At the PET-OMat-S (machine-learned potential) level, BaRbSb [P6₃/mmc] shows a bulk modulus B_0 of 20 GPa.